DFT results

DD-PBE0 on HSE06 geometries run on monoclinic zirconium(IV) oxide (P21/c), Ta_Zr center, charge 0, spin 1/2, about C1 symmetry, nucleus: Zr with 7 O at 2.06 to 2.27 Å, 3.47 Å from the atom with the most spin (remark: not checked against measurements) finished: quadrupole interaction constant eQV_zz/h for zirconium-91 = -23.8 MHz
r2SCAN with semicore states run on In-Ga-Zn oxide (amorphous, 3:2:1 metal atomic ratio), In atom (bonded to 6 O at 2.11 to 2.45 Å), quenched structure 7, no defects (remark: such values missed their lab check, which had only other elements; a learned potential made the glass) finished: ¹¹⁵In C_Q = 111 MHz
HSEsol run on beta-Ga2O3 (C2/m), Ca on Ga's site next to Ti on Ga's site, in its lowest form at each charge (remark: not checked against measurements) finished: lowest eigenvalue of the elastic dipole tensor in charge state 0 (positive for lattice expansion) = 13.0 eV, P2 (q = 0), elastic dipole tensor eigenvalue with P1 ≤ P2 ≤ P3 (positive for expansion) = 14.8 eV, highest principal component of the elastic dipole tensor, P_max (charge state 0, positive for expansion of the host) = 17.9 eV
HSE06 run on carbon (Fd-3m), C_i center, spin state with total moment 1 μB for defect charge -1 and 0 μB for defect charge -2, metastable form of the defect at charge -2 (remark: one charge would lose its carrier to a band) finished: transition level ε(2-/-) measured from the VBM = 5.39 eV, transition level ε(2-/-) measured down from the CBM = -0.10 eV